{"compound": "wurtzite silicon carbide", "system": "neutral V(C), 36-atom cell, Si-rich", "method": "SCAN", "remark": "doubtful: it includes the strain energy of another functional's geometry", "E_f [eV]": 4.78}
{"compound": "Ge2SSe", "space_group": "Pmc21", "system": "sheet, 1 layer", "method": "rev-vdW-DF2", "CBM effective mass [m_e]": 0.28}